compound, system, functional, remark, result
reaction SiH3Cl* → SiH2Cl* + H* on Si-terminated IrSi(011) (axes b < a < c) precovered with 19.1 Ir per nm², 1.57 nm² cell, harmonic transition-state theory on r2SCAN+rVV10//rev-vdW-DF2, the same calculation in rev-vdW-DF2 missed its lab check on clean surfaces' barriers; the saddle is mainly another motion than the bond's breaking, log₁₀ of the surface reaction probability per collision from the gas phase at 300 °C 0.0
the reaction Rh(Me-amd)(CO)2* → Rh(CH3NC(CH3)NCH2)(CO)2* + H* on Rh(111) precovered with 7.6 CO per nm², "1.57 nm² cell, Me-amd: N,N'-dimethylacetamidinate", harmonic transition-state theory on optB88-vdW//rev-vdW-DF2, "the same calculation in rev-vdW-DF2 missed its lab check on clean surfaces' barriers; any barrier to entering the layer is left out; may be too fast, as any rise to the separated fragments isn't counted", "base-10 logarithm of the reaction probability per incident gas molecule at 300 °C, if not blocked by the layer 0.0"
"*HCOOH → *CHOH + *O on CH2CHCH2*-precovered Mo(110), 2.7 CH2CHCH2* nm⁻²", 1.12 nm² cell, harmonic transition-state theory on RPBE//rev-vdW-DF2, any barrier to entering the layer is left out, "base-10 logarithm of the reaction probability per incident gas molecule at 300 °C, if not blocked by the layer -5.2"
SiH3CH3(ads) → SiH2CH3(ads) + H(ads) over EtCp-precovered (1.9 per nm²) Ni/Si-terminated NiSi(111), 1.54 nm² cell, harmonic transition-state theory on rev-vdW-DF2, this method missed its lab check on clean surfaces' barriers; any barrier to entering the layer is left out; no saddle was found on the path, "base-10 logarithm of the reaction probability per incident gas molecule at 300 °C, if not blocked by the layer -0.3"
RuCl2(CO)3* dissociation to RuCl(CO)3* + Cl* on Cl/Ru(0001) with an initial coverage of 3.9 Cl atoms/nm², 1.02 nm² cell, harmonic transition-state theory on r2SCAN+rVV10//rev-vdW-DF2, "the same calculation in rev-vdW-DF2 missed its lab check on clean surfaces' barriers; any barrier to entering the layer is left out; may be too fast, as any rise to the separated fragments isn't counted", "base-10 logarithm of the reaction probability per incident gas molecule at 300 °C, if not blocked by the layer 0.0"
reaction Ir(C2H4)2(acac)* → Ir(C2H4)2* + acac* on Ir(211) precovered with 4.4 Al per nm², "1.82 nm² cell, acac: acetylacetonate", harmonic transition-state theory on rev-vdW-DF2, "this method missed its lab check on clean surfaces' barriers; the barrier may be far too high, as the path may not begin at the reactant's lowest pose; no saddle was found on the path; may be too fast, as any rise to the separated fragments isn't counted", log₁₀ of the surface reaction probability per collision from the gas phase at 300 °C 0.0
hydrogen loss from adsorbed SiH3N(CH3)2 (SiH3N(CH3)2* → SiH2N(CH3)2* + H*) on the Si-terminated C54-TiSi2(111) slab carrying 8.8 preadsorbed CH3/nm², 1.36 nm² cell, harmonic transition-state theory on RPBE//rev-vdW-DF2, "the barrier may be far too high, as the path may not begin at the reactant's lowest pose; the surface itself rearranges; the layer rearranges into a higher form than its reference, and a lower one may exist; may include a further rebuilding of the surface; may be too fast, as any rise to the separated fragments isn't counted", "base-10 logarithm of the reaction probability per incident gas molecule at 300 °C, if not blocked by the layer -25.4"
the reaction Co(tmeda)Cl2* → Co(CH3N(CH2)CH2CH2N(CH3)CH3)Cl2* + H* on Si-terminated CoSi2(111) precovered with 2.7 N(CH3)2 per nm², "1.49 nm² cell, tmeda: tetramethylethylenediamine", harmonic transition-state theory on RPBE//rev-vdW-DF2, "may be too fast, as any rise to the separated fragments isn't counted; further bonds break past the saddle", "base-10 logarithm of the reaction probability per incident gas molecule at 300 °C, if not blocked by the layer -34.1"